DFT results

Formula, Case, Theory, Remark, IR band intensity per simulation cell (electric field along the surface normal) [km/mol]
α-cristobalite SiO2(101) with a single-silanol density of 4.9 nm⁻², "band of the bend of OH bonded to Hf and Si (one mode per cell) at the reacting site after the step Hf-O-H* + ZrCl4 → Hf-O-ZrCl3* + HCl (earlier: HfCl4 binds at O-H and loses Cl as HCl, then H2O replaces the grafted group's Cl with OH, releasing HCl (three times)), in-plane cell area of 1.6 nm²", r2SCAN+rVV10, not checked against measurements; the product may have lower forms, 150